Formula, Space group, System, Functional, Remark, Result
monoclinic ZrO2, P21/c, "Te on O's site, charge -1, spin 1/2, on the O site with 3 Zr at a mean 2.09 Å, about C1 symmetry, nucleus: Zr with 7 O at 2.04 to 2.30 Å, 3.07 Å from the atom with the most spin", DD-PBE0 on HSE06 geometries, "hardly checked against measurements for such a metal; the orbital term is left out, and may be large; the isotropic part lacks core polarization", Zr-91 spin-dipolar hyperfine constant A_dip (A∥ = A_iso + 2A_dip) -6.44 MHz
excess oxygen atom in a-TiN, -, "in one cell, at the most stable site, with nearby atoms Ti 1.94, Ti 1.94, Ti 2.01 Å away, without zero-point energy", RPBE on rescaled r²SCAN geometries, "not checked against measurements; the glass itself settled at a site, which makes this unsure; a most stable site has a host atom moved to another place, and a lower one may have been missed; a learned potential made the glass", dissolution energy per atom from gaseous triplet O₂ at the most stable site -4.47 eV
"N vacancy near the SiO₂/Al₀.₂₅Ga₀.₇₅N interface, polar faces of Al₀.₂₅Ga₀.₇₅N", -, "3.9 Å into the Al0.25Ga0.75N from interface 1, the metal face, (0001), of Al0.25Ga0.75N against SiO2, at a site bonded to 2 Al + 2 Ga", HSE06, one site in one model; a metastable level; includes a wider rearrangement of the stack; not converged with the cell's size; an unsure charge correction; this method missed its lab check, "+3/+2 CTL relative to the Al₀.₂₅Ga₀.₇₅N VBM 0.67 eV; depth of the (+3/+2) level below the Al₀.₂₅Ga₀.₇₅N conduction band minimum 3.05 eV; Et − Ev (+3/+2), a-SiO₂ 1.60 eV; EC − Et (+3/+2, a-SiO₂) 5.88 eV"
Pd2Si, P-62m, "Mg on Si's site, the lowest of the inequivalent sites", PBEsol on r²SCAN geometries, not checked against measurements, heat of solution of magnesium (references: bulk Mg and bulk Si) 0.59 eV
non-crystalline In-Zn oxide of metal composition In:Zn = 5:1, -, "O atom (bonded to 3 In and 1 Zn; 2.52 Å from the defect) at an O vacancy (charge 0; the missing O was bonded to 3 In; nearest metals In at 1.8 Å, In at 1.9 Å, In at 2.2 Å, Zn at 3.4 Å and Zn at 3.5 Å)", LAK on r²SCAN geometries, such values missed their lab check; a learned potential made the glass; it may ionize in a larger cell; includes a lasting rearrangement of the glass, NQCC C_Q for ¹⁷O -2.21 MHz
diamond-cubic germanium, -, "As_Ge–As_Ge center, in its lowest form at each charge", HSE06, -, "V_rel (q = 0) 5.3 Å^3; formation energy sensitivity to equibiaxial tensile strain in the (001) plane for the defect with charge 0, ∂E_form/∂ε -31 meV/%; strain sensitivity of the defect formation energy under [110] uniaxial tensile stress, signed minimum over orientations (q = 0) -39 meV/%; highest slope of formation energy vs. tensile strain among defect orientations, uniaxial stress along [110], charge 0 9 meV/%"
diamond(110) with H covering the rest of the surface, -, "reaction SiH3* → SiH2* + H* (decomposition of an adsorbed fragment; the group's H moves to a surface C atom that is bonded to its site) at two bonded surface atoms (C-SiH3 and bare C), 1.07 nm² cell", RPBE//r²SCAN+rVV10, r2SCAN+rVV10 missed its lab check on barriers; the reference surface relaxed to a lower form, energy barrier 0.96 eV; reverse barrier 1.05 eV
polar orthorhombic (Pca21) Hf0.75Zr0.25O2 with Sr on 3.12% of the cation sites and compensating vacancies on 1.56% of the O sites, -, "stress-free, one quasi-random Hf23Zr8SrO63 cell, uniform polarization reversal through the tetragonal structure", r2SCAN, the same calculation in r2SCAN+rVV10 missed its lab check; real films switch at far lower fields, "theoretical intrinsic coercivity from the steepest slope of the polarization-reversal path, forward 13.3 MV/cm; intrinsic coercive field from the maximum slope of the switching path, backward 9.7 MV/cm"
"•As≡Ga3 dangling bond with an added H, near the interface of HfO₂ on GaAs(110)", -, "1.1 Å into the GaAs from interface 2, the lower (110) face of GaAs against HfO2", HSE06, one site in one model; a lower structure may be missing; not checked against measurements, "E_pass (vs. H₂ molecules, EF at GaAs midgap, exothermic if negative) -0.23 eV"
reaction Al(CH3CH(CH2)CH3)3(g) + 1/3 [CuI]3(g) → Cu(s) + Al(CH3CH(CH2)CH3)2I(g) + CH3C(CH2)CH3(g) + 1/2 H2(g), -, -, CCSD(T) with measured sublimation enthalpies, -, ΔH(298 K) of reaction -0.02 eV
pristine Rh(111), -, "band of the rock of CH2 bonded to C and two Rh (one mode per cell) at the reacting site before the step Et* + H* → C2H6 (earlier: C2H6 dissociates at a bond to H), 1.0 nm² cell", r²SCAN+rVV10, -, share of the assigned vibration in the band 77 %
H diffusion along the coincidence interface of Cu(111) with Ru(0001), -, "matched at 13:12 surface cells, rotated by 16.1°, Ru strained by -2.7% and -2.7%", r2SCAN, this method missed its lab check; an idealized interface, "E(substitutional H) − E(most stable H state there) 0.12 eV; relative energy of interstitial H, referenced to the most stable H state there 0.00 eV"
bare Ru(0001), -, "C atom (bonded to H and 2 C, and to Ru of the surface; C-C 1.43 to 1.46 Å, C-surface Ru 2.22 Å) of intact adsorbed Ru(acac)3, coverage 0.63 per nm²", r²SCAN ΔSCF on r²SCAN+rVV10 geometries, "not checked against measurements; partly dissociated, with a bond stretched by over 18%", "shift in C 1s core ionisation energy (binding energy plus adsorbate-free surface work function) relative to carbon attached to 4 H in CH₄ gas -1.78 eV; initial-state C 1s binding energy shift (vs. C bound to 4 H in gaseous CH₄, work function of the adsorbate-free surface added) 2.18 eV; final-state (FS) term of the C 1s CLS (ref. C bound to 4 H in CH₄ gas, adsorbate-free surface WF added) -3.96 eV"
•C≡Si_3 centre near the polar-face 4H-SiC/SiO₂ interface, -, "0.8 Å into the 4H-SiC from interface 2, the C face, (000-1), of 4H-SiC against SiO2, total charge 0, reaction: C-F → bare C + F in a nearby bond", HSE06, one path at one site in one model; the products have a lower arrangement; not checked against measurements, reaction energy 4.49 eV
interstitial hydrogen in amorphous indium tin oxide (In:Sn = 1:1), -, "charge -1, as a hydroxyl whose O is bonded to In at 2.12 Å, In at 2.20 Å, Sn at 2.42 Å, with the next O 1.83 Å from H", r2SCAN, a learned potential made the glass; this method's wavenumbers just missed their lab check, O-H stretching mode frequency (harmonic) 3501 cm⁻¹; length of the O–H bond 0.978 Å; Bader atomic charge of H 0.62 e
clean titanium (0001) surface, -, "ordered monolayer of the thiol C18H38S (R-SH → RS* + ½ H2, R = octadecyl), 3.85 molecules per nm², 2 per cell", rev-vdW-DF2, "this kind of calculation missed its lab check; r2SCAN+rVV10's magnetism here may be an artefact; without spin, though the layer may be magnetic", "adlayer thickness from the outermost atom of the uncoated surface to that of the adsorbates, disregarding hydrogen 16.9 Å"
"hydroxylated bixbyite In2O3(111), with 3.4 bridging OH per nm²", -, "surface In atom (bonded to 5 O; 1.5 Å below the adsorbate-free surface's top heavy atom) beside the adsorbed product of the step O-InMe2* + H2O2 → O-InMe(OMe)* + H2O (earlier: InMe3 binds at O-H and loses Me as CH4), coverage 0.56 per nm²", r²SCAN on r²SCAN+rVV10 geometries, the product may have lower forms, "Bader charge on In in the ground state 1.88 e; Bader charge on In in the core-hole state, including the charge of the hole 2.28 e"
"hydrogenated amorphous silicon, with 10% H (modelled as H12Si108)", -, "reaction Si-H + NH3 → Si-NH2 + H2 of one molecule with one Si-H bond, at one 1.5 Å bond picked as typical, with the attacked Si bonded to H at 1.50, Si at 2.33, Si at 2.35 and Si at 2.48 Å, and the leaving H to 1 Si", transition-state theory on r²SCAN+rVV10, not checked against measurements; a learned potential made the glass; other bonds change too; some cells of the glass have a lower form; may be several orders of magnitude too high; the highest of 2 saddles; no tunnelling or back reaction, "lg r at 25 °C (reaction frequency r per bond in s⁻¹, gas uptake equilibrated at 1 bar) -13.3"
α-quartz SiO2(10-10) with 7.6 vicinal silanols per nm², -, "etch step (*O)SiF3 + HF(g) + NH3(g) → *OH + NH3(g) + SiF4(g) (HF breaking the last Si-O back bond, with NH3 as the proton's relay; once the site has reacted with 2 HF), 1.31 nm² cell", transition-state theory on HSE06-D3(BJ)//r²SCAN+rVV10 with a CCSD(T) cluster correction, r2SCAN+rVV10 missed its lab check on barriers; a higher saddle may lie on the way; a proton is already shared or passed in the adsorbed state, log10 of the rate constant in s⁻¹ for reaction from the adsorbed state at 25 °C -11.5; log10 of the rate constant in s⁻¹ for reaction from the adsorbed state at 250 °C -1.1; log10 of the rate constant in s⁻¹ for reaction from the adsorbed state at 600 °C 4.5
bilayer of a-SiO₂ on top of a-InGaZnO₄, -, "O atom (bonded to 1 H at 0.97 Å, 1 Ga at 1.86 Å and 1 In at 2.35 Å; bonded to the added H; 6.3 Å into the amorphous InGaZnO4 from the interface) at C on O's site with added H (charge +5; 5.2 Å into the amorphous InGaZnO4 from the interface) in a stack", PBEsol ΔSCF on HSE06 geometries, atoms' shifts narrowly missed their lab check; one small model of the interface; includes a wider rearrangement of the stack; an unsure alignment; atoms move off their sites, "ΔEB(O 1s) referenced to the average line position inside the a-InGaZnO₄ layer without the defect 1.35 eV; initial-state component of the O 1s binding-energy shift, referenced to the average peak position inside the pristine a-InGaZnO₄ 0.57 eV; final-state term in ΔEB(O 1s), taking the interior mean of the defect-free amorphous InGaZnO₄ as zero 0.78 eV"
(2×1)-reconstructed Si₀.₅Ge₀.₅(100) surface with each dimer atom terminated by one hydrogen atom, -, "etch step (*Ge)2(*SiH)Ge• + CH3Cl(g) → (*Ge)2(*SiH)GeCl + CH3(g) (the dangling bond taking Cl from CH3Cl), 1.22 nm² cell", HSE06-D3(BJ)//r²SCAN+rVV10 with a CCSD(T) cluster correction, this method missed its lab check on barriers; one random arrangement of the alloy; semilocal DFT tends to lower or remove radicals' barriers, "E_act (adsorbed reactants → TS) 0.79 eV; TS energy relative to isolated reactants 0.52 eV; reverse barrier from the adsorbed products 0.64 eV; overall activation energy (maximum energy rise from any state to any later state, desorption included) 0.79 eV"
pristine GaAs(110), -, "C atom (bonded to O and Co; one of 2 alike) of intact adsorbed CoCp(CO)2, coverage 0.74 per nm²", HSE06 ΔSCF on r²SCAN+rVV10 geometries, "its lab check passed, but had no case like this; less sure, as electrons probably drifted into a level that the hole pulls down", "C 1s core ionization energy (relative to the vacuum level of the surface with no adsorbate, calibrated using one experimental peak) 292.93 eV"
the reaction CH3CH(CH2)NCHCHNCH(CH3)CH3* → CH3CH(CH3)NCHCHNC(CH2)CH3* + H* on Al-terminated NiAl(100), -, -, RPBE//rev-vdW-DF2, -, forward activation barrier from the adsorbed reactant 0.89 eV
interstitial H atom in the vicinity of the a-La₂O₃/a-SiO₂ interface, -, "1.6 Å into the amorphous La2O3 from interface 1, bonded to 1 La + 1 O at charge +1, bonded to 3 La at charge -1", r2SCAN, "one site in one model; a metastable level in HSE06; the H stays a proton, with its electrons on the stack's own atoms; not converged with the cell's size; its depth differs with its charge; the same calculation in HSE06 missed its lab check", "Et − Ev (0/-1), a-La₂O₃ 1.10 eV"